DFT results

- clean β-Si<sub>3</sub>N<sub>4</sub>(10-10) slab, Cl atom (in Cl2Si; bonded to Si; one of 2 alike) of reacted SiCl4 (split into Cl2Si (on N) and 2 × Cl (on Si)), adsorbed at an areal density of 0.76/nm²: PBEsol ΔSCF on r2SCAN+rVV10 geometries (remark: not checked against measurements; other products may be lower) chemical shift ΔE<sub>b</sub> of the chlorine 2p3/2 binding energy relative to chlorine bonded to silicon in SiCl<sub>4</sub> vapour -1.03 eV
- bare Mo(110), band of the bend of CH bonded to two C and Mo (mixed with the C-C stretch of CH bonded to two C and Mo; bend of CH bonded to two C and two Mo; the highest in wavenumber of 3 such; one mode per cell) at the reacting site after the step C5H5* → C5H4* + H* (earlier: Cp is adsorbed alone), 1.1 nm² cell: r2SCAN+rVV10 (remark: not checked against measurements; the product may have lower forms) infrared intensity I<sub>⊥</sub> (per cell, field perpendicular to the surface plane) 0.7 km/mol
- substitutional Mg at the Co site 1.9 Å below the Co/Si-terminated CoSi<sub>2</sub>(110) surface, Mg moves off-site on relaxation: BEEF-vdW on rescaled rev-vdW-DF2 geometries (remark: the same calculation in rev-vdW-DF2 missed its lab check on pure metals; a host atom moved far off its site; metastable, as the impurity lies over 1 eV lower away from the site) ΔE for host + Mg(s) → host with Mg replacing one Co + Co(s, ferromagnetic) 2.06 eV, energy of segregation from the corresponding site 3.8 Å deep to this site (negative if favorable) -1.06 eV
- amorphous In-Zn oxide (In:Zn = 1:1), In atom (bonded to 5 O and 1 H; to 6 O without the defect; 2.00 Å from the defect) at an O vacancy with one H 4.6 Å away (charge -1; as H on metal; the missing O was bonded to 3 In and 1 Zn; the metals nearest to the vacant site are In at 1.7 Å, In at 2.3 Å, In at 2.5 Å, In at 2.5 Å and Zn at 3.5 Å): LAK on r2SCAN geometries (remark: such values missed their lab check, which had only other elements; a learned potential made the glass; it may ionize in a larger cell; metals trap two of the electrons, and in HSE06 such forms are almost never as stable as charge +1) quadrupole coupling constant C_Q of ¹¹⁵In 122 MHz
- initially bare α-Al2O3(0001), then modified (O replaced by 2 F: 0.7 per nm²), recoil ejection of AlF from the surface, kick along the outward normal to the group AlF as a whole, which has 2 Al-O and 1 Al-F bonds to the surface and whose Al lies 1.63 Å below the highest atom, 1.37 nm² cell at 0 K: r2SCAN+rVV10 on r2SCAN geometries (remark: not checked against measurements) unrelaxed binding energy of AlF (cost of removal as a neutral unit, all atoms fixed) 10.93 eV
- fluorinated wurtzite-phase ZnO(10-10) carrying 11.9 F/nm², surface O atom (bonded to 2 Zn, and to Si of the adsorbate; 1.3 Å below the adsorbate-free surface's top heavy atom) beside reacted SiCl4 (split into Cl3Si (on O) and Cl (on Zn)), adsorbed at an areal density of 0.75/nm²: PBEsol ΔSCF on r2SCAN+rVV10 geometries (remark: its lab check passed, but had no case like this; the surface is metastable, as it has a lower form; other products may be lower) O 1s BE (vs. E<sub>vac</sub> of the adsorbate-free surface, one-point calibration to experiment) 538.35 eV, XPS chemical shift of O 1s from the substrate component 1.15 eV
- diamond (Fd-3m) with 3.12% of the C atoms replaced by N (5.5×10²¹ cm⁻³), neutral dopant in a 3m configuration, repeated periodically, cell clamped at the dopant-free r2SCAN lattice, SO coupling ignored: TASK on r2SCAN geometries (remark: not checked against measurements; the conduction band edge is ill-defined) change in energy on doping of the lowest minority-spin level arising from the splitting of the conduction band edge -0.491 eV, spectral weight w of the lowest-lying sublevel of the minority-spin conduction-band edge 66 %, dopant-induced shift ΔE of the second-lowest sublevel of the minority-spin conduction-band edge 0.401 eV, minority-spin spectral weight of the second-lowest CBM sublevel 23 %
- diffusion of the pair of substitutional Mg and a vacancy on Si sites along the (114)[1-10] symmetric tilt grain boundary in C11b MoSi2: r²SCAN (remark: not checked against measurements; may be too low, as the bulk's cell is small) point-defect segregation energy from bulk MoSi<sub>2</sub> (negative if exothermic) -4.22 eV
- initial complex formed between Zr(NH<sub>2</sub>)<sub>2</sub>Cl<sub>2</sub> and NH<sub>3</sub> in the gas phase before protolytic cleavage to Zr(NH<sub>2</sub>)<sub>3</sub>Cl and HCl, singlet state: PBE0-D3(BJ)//ωB97X-D3(BJ) (remark: not checked against measurements) H(298 K) − ΣH(free reactants, 298 K) -74.2 kJ mol⁻¹
- bare (100)-oriented copper surface, ordered monolayer of the phosphonic acid C11H26NO3P (R-PO(OH)2 → RPO3H* + ½ H2, R = 11-aminoundecyl), molecular coverage 4.51 nm⁻², 2 per periodic cell: optB88-vdW on rev-vdW-DF2 geometries (remark: not checked against measurements) energy change per molecule on reaction of the gas with the uncoated surface (negative if energy is released) -3.23 eV
- reaction Zr(N(CH3)2)3(Cp)* + H* → Zr(N(CH3)2)2(Cp)* + HN(CH3)2* on Al-terminated D023-ZrAl3(110): optB88-vdW//rev-vdW-DF2 (remark: this method puts whole depositions too far uphill) reaction energy for separately adsorbed reactants and products -1.31 eV
- gas-phase dissociative electron attachment e⁻ + YCp2Br → YCpBr⁻ + Cp: r2SCAN-D4//ωB97X-D3(BJ) (remark: not checked against measurements) 0 K thermochemical threshold energy 3.49 eV
- O at an interstitial site in amorphous In-Ga-Zn oxide (In:Ga:Zn = 1:3:6 at. ratio), averaged over sites: DD-PBE0 + transition-state theory with r2SCAN prefactors (remark: a learned potential made the glass; not checked against measurements; it may sooner change its charge at some sites; a lower hop is often missed) log₁₀(k/s⁻¹) for the lowest-barrier hop of the excess oxide ion, q = -2, 100 °C 2.0, log₁₀(k/s⁻¹) for the lowest-barrier hop of the excess oxide ion, q = -2, 250 °C 5.1, log₁₀(k/s⁻¹) for the lowest-barrier hop of the excess oxide ion, q = -2, 400 °C 6.8
- reaction Al(CH3CH(CH2)CH3)2(hfac)* → Al(CH3CH(CH2)CH3)(hfac)* + CH3CH(CH2)CH3* on Al/Cu-terminated η2-CuAl(001) (axes b < c < a), hfac: hexafluoroacetylacetonate: rev-vdW-DF2 (remark: an earlier saddle may be higher) breaking Al-C bond distance at the TS 3.02 angstrom, transition-state imaginary-mode wavenumber with immobile slab atoms, sign dropped 130 1/cm, Bader charge on the adsorbate in the transition state (net) -2.04 e, ZPE(TS) − ZPE(reactant state) -0.01 eV
- excess Ca atom in non-crystalline Zn<sub>2</sub>SiO<sub>4</sub>, q = +2, average of the lowest-energy sites of the cells: r²SCAN (remark: a learned potential made the glass) QTAIM charge of Ca 1.66 e, M<sub>tot</sub> 0.0 μ_B
- polar orthorhombic HfO<sub>2</sub> (Pca2<sub>1</sub>, No. 29), Si<sub>Hf</sub>–Al<sub>Hf</sub> center, charge 0, spin 1/2, about C1 symmetry, nucleus: Si with 4 O at 1.64 to 1.67 Å, part of the defect, 2.82 Å from the atom with the most spin: HSE06 (remark: a lower, rearranged state exists; the electron may be partly the host's own) Voronoi spin population of the atom -0.004 electrons, site-projected net spin of p character (PAW sphere) -0.001 electrons, atomic d spin population ρ<sub>d</sub> (PAW sphere) -0.001 electrons
- H<sub>2</sub>* dissociation to 2 H* on NiAl(110) (Al/Ni termination, 7.5 I/nm² precoverage), cell cross-section 0.94 nm^2: r2SCAN+rVV10//rev-vdW-DF2 (remark: not checked against measurements) reaction energy for separately adsorbed reactants and products -0.16 eV
- reaction Al(dmap)I2* → AlI2* + dmap* on Al/Cu-terminated θ-CuAl2(101), dmap: 1-dimethylamino-2-propoxide: optB88-vdW//rev-vdW-DF2 (remark: the same calculation in rev-vdW-DF2 missed its lab check; an earlier saddle may be higher) activation energy from the adsorbed reactant 0.95 eV, transition-state energy referenced to the vapor-phase reactant -0.65 eV
- bare (110)-oriented tantalum surface, surface Ta atom (bonded to 10 Ta, and to 2 Cl and Mo of the adsorbate; 0.2 Å above the adsorbate-free surface's top heavy atom; one of 2 alike) beside reacted MoCl5 (split into Mo (on Ta) and 5 × Cl (on Ta)), adsorbed at an areal density of 0.81/nm²: r2SCAN ΔSCF on r2SCAN+rVV10 geometries (remark: its lab check passed, but had no case like this; other products may be lower) Ta 4f7/2 core-level binding energy relative to E<sub>F</sub> (calibrated against one experimental peak) 22.41 eV, XPS chemical shift of Ta 4f7/2 from the substrate component 0.84 eV, Ta 4f7/2 initial-state shift vs. the substrate line 0.92 eV, relaxation contribution to the Ta 4f7/2 chemical shift with respect to the substrate peak -0.08 eV
- Pca2₁ ZrO<sub>2</sub> with 6.25% Lu on cation sites, compensated by vacancies on 1.56% of O sites, (001)-oriented film at 0% epitaxial strain, biaxial, one Zr<sub>30</sub>Lu<sub>2</sub>O<sub>63</sub> special quasirandom structure, uniform switching through the t-phase: LDA (remark: the same calculation in r2SCAN+rVV10 missed its lab check; real films switch at far lower fields) E<sub>c</sub> (intrinsic, max. path slope, forward) 7.9 MV/cm, backward intrinsic coercive field (maximum-slope estimate from the switching path) 6.6 MV/cm
- bare Cu2O(111), C atom (bonded to 3 H and C) of intact adsorbed EtSH, coverage 0.81 per nm²: HSE06 ΔSCF on r2SCAN+rVV10 geometries (remark: its lab check passed, but had no case like this; another termination may be more stable; the surface is metastable, as it has a lower form) C 1s BE (vs. E<sub>vac</sub> of the adsorbate-free surface, one-point calibration to experiment) 290.55 eV
- gaseous BiF5 in the saturated vapor over solid BiF5, chain structure, space group I4/m, 1 formula unit per primitive cell: r2SCAN+rVV10//rev-vdW-DF2 (remark: the same calculation in rev-vdW-DF2 missed its lab check on differences between like compounds; melting and decomposition are ignored; the crystal's bond lengths may be wrong, to judge by measurements) vapor mole fraction y<sub>i</sub> at P<sub>sat</sub> = 1 Torr 0.15
- BN (F-43m, No. 216), Va<sub>B</sub>–C<sub>N</sub> center, charge -1, spin 1/2, about Cs symmetry, nucleus: B with 4 N at 1.52 to 1.59 Å, 1.52 Å from the atom with the most spin, mean of 2 alike, the lower in isotropic coupling's size of 2 such: r2SCAN on HSE06 geometries C<sub>Q</sub>(¹¹B) -0.57 MHz, Voronoi spin population of the atom -0.002 electrons
- Zr–O bond cleavage in Zr(OH)<sub>3</sub>-OZr(OH)<sub>3</sub> (a cluster model of ZrO<sub>2</sub>) by H<sub>2</sub>O<sub>2</sub> in aqueous solution with the reagent's O–O bond left intact, with 3 more explicit water molecules and 1 mol dm⁻³ etchant, entering group attaches to the metal first, not the most favourable route found: ωB97M-V/C-PCM//B3LYP-D4 (remark: this method missed its lab check; the metal has fewer neighbors than in many solids, so may react far more easily than its film; the metal may hold too few waters; ωB97M-V's barriers on metals are below measured ones; forms with a further bridge, which can be much lower, were left out) ΔG‡ at 25 °C (maximum rise in G from the reactants or any prior minimum) 69.4 kJ mol⁻¹